1. LaAg4Zn [F-43m], Zr substituting for La, 1 in 4: HSEsol mean density of states in a window of roughly ±0.4 eV centred on E_F 0.391 states/eV per atom
2. hexagonal ZrO [P-62m], Y substituting for Zr (6-fold site), 1 in 18: r²SCAN mean density of states in a window of roughly ±0.4 eV centred on E_F 0.132 states/eV per atom